Simulation summary

## Sr6YMn(BO3)6 in P-1
Boltzmann equation in r²SCAN+U results
proportion of κ_lat due to intermode phonon tunnelling at 300 K (Boltzmann transport, r²SCAN+U): 20.43 %
average phonon linewidth-to-frequency ratio at 300 K from the Boltzmann transport equation with r2SCAN+U: 2.67 %

## MgCdSe2 in P-4m2
AMSET without the carriers' screening of phonons (r²SCAN's bands fitted to HSE06's, with spin-orbit coupling) results
AMSET-calculated electron mobility μe at 600 K: 77 cm2/V·s
(S²σ)_max (n-type, T = 600 K, AMSET): 3.2 μW/(cm K²)
AMSET thermopower at n = 10¹⁹ cm⁻³ and T = 600 K: -177 uV/K
peak dimensionless figure of merit for electron carriers at 600 K with an assumed phonon thermal conductivity κph: 0.17
second-best-axis μn at 600 K computed with AMSET: 79 cm2/V·s
1/τ_POP (electrons, pure crystal, 600 K): 119.6 per ps